Simulation summary

Task: estimate the PBEsol result for BaPdAlSi2 [I4mm].
Answer: elastic constant C33 139.5 GPa, elastic constant C44 54.19 GPa, Poisson's ratio (Hill average) 0.260, longitudinal speed of sound in a polycrystal 5.178 km/s, transverse speed of sound in a polycrystal 2.947 km/s and elastic Debye temperature 358.5 K

Task: estimate the rMS-RPBEl result for Y₂NiGa [P4/mmm].
Answer: volume 21.2 Å³ per atom

Task: estimate the TM result for HfPtZn₂ [F4̄3m].
Answer: formation energy -0.56 eV per atom

Q: What does r2SCAN give for Ni2PdS4 [Cmmm] (at 6 GPa) (remark: without LO-TO splitting)?
A: The highest zone-center phonon is 334 cm⁻¹.

Q: What does r²SCAN+rVV10 give for Nb₃WMo₄ [P4/mmm]?
A: The volume is 16.3 Å³ per atom.

Task: estimate the SevenNet-l3i5 (machine-learned potential) result for Pb₂SnNbO₆ [R3m].
Answer: lowest optical phonon at the zone centre (negative if imaginary) -77.88 cm⁻¹

Q: What does r2SCAN give for SnGeSi₄ [Imm2] (0.5 GPa)?
A: The lowest optical phonon at the zone centre (negative if imaginary) is 81.37 cm⁻¹, the mean lattice thermal conductivity at 300 K is 55.39 W/(m K) and the mean lattice thermal conductivity at 300 K with a single isotope of each element is 63.34 W/(m K).

Task: estimate the HISS result for La₃MoO₆ [R3̄] (remark: not the ground state).
Answer: volume 16.3 Å³ per atom

Q: What does PBEsol give for TiTa2SiC4 [P3m1]?
A: The density of states within about 0.2 eV of the Fermi level is 0.287 states/eV per atom, the shear modulus (Hill average) is 76.71 GPa, the Young's modulus (Hill average) is 204.3 GPa, the elastic constant C11 is 332.1 GPa, the elastic constant C12 is 132.6 GPa and the elastic constant C13 is 136.2 GPa.

Q: What does LDA give for ordered In₀.₂₅Al₀.₇₅As [Pmm2]?
A: The theoretical smallest direct gap is 1.220 eV.

Task: estimate the HISS result for In₄BSb₅ [R3m].
Answer: density of states within about 0.2 eV of the Fermi level 0.035 states/eV per atom

Q: What does revTPSS give for NbFeP [F4̄3m]?
A: The volume is 13.9 Å³ per atom.

Task: estimate the PET-OMAD-S (machine-learned potential) result for Al3PAs2 [P3m1] (at 1.5 GPa).
Answer: mean lattice thermal conductivity at 300 K 42.48 W/(m K), lattice thermal conductivity across the c axis at 300 K 46.69 W/(m K), lattice thermal conductivity along the c axis at 300 K 34.06 W/(m K) and mean lattice thermal conductivity at 300 K with a single isotope of each element 42.48 W/(m K)

Q: What does MACE-MPA-0 (machine-learned potential) give for Ni₂Cu₃ [C2/m]?
A: The volume is 11.5 Å³ per atom.

Q: What does r²SCAN+D3(BJ) give for BiAsTe [C2/m] (at 1 GPa)?
A: The lowest optical phonon at the zone centre (negative if imaginary) is -48.79 cm⁻¹.

Q: What does M06 give for CuInAl₃GaO₈ [R3m] (-1.5% biaxial strain parallel to (0001), zero out-of-plane strain)?
A: The theoretical smallest direct gap is 2.397 eV.